DFT results

Calculations on PdMo$_2$O$_8$ (palladium molybdenum oxide) (Pnnm, #58) (element: Li) with the filling of voids (r²SCAN) yield a lithium uptake in atoms per formula unit of 2.